Simulation summary

crystal	case	theory	remark	integrated IR absorption intensity per cell, polarised along the surface normal [km/mol]
Q³ α-cristobalite SiO2(101) surface (4.9 SiOH nm⁻²)	band of the bend of OH bonded to Hf and O (the higher in wavenumber of 2 such; one mode per cell) at the reacting site after the step O-HfCl3* + H2O2 → O-HfCl2(OOH)* + HCl (earlier: HfCl4 binds at O-H and loses Cl as HCl), 1.6 nm² surface cell	HSE06-D3(BJ)	not checked against measurements; the product may have lower forms	18